DFT results

According to rev-vdW-DF2//r2SCAN+rVV10, the reaction Ru(tmm)(CO)3 → Ru(tmm)(CO)2* + CO* (Ru(tmm)(CO)3 = tricarbonyl(trimethylenemethane)ruthenium) at a full inhibitor layer of (dimethylamino)trimethylsilane (bound by SiMe3(NMe2) → SiC3H9* + C2H6N*; 1.3 per nm²) on bare (001) face of TiSi2 in the C54 structure (Strukturbericht notation) (in-plane cell area 1.57 nm²) (remark: not checked against measurements; the inhibitors move aside, over an unknown barrier; the slab has a lower form) has a reaction energy from the separated reactants to the adsorbed products of -0.98 eV.